When a neutral Mo vacancy (site 1 of 3) in NbMo3S4Se4 (space group Pmm2) (24-atom cell, from the pure elements) is calculated with r²SCAN (remark: doubtful: it includes the strain energy of another functional's geometry), the ΔEf is 6.04 eV.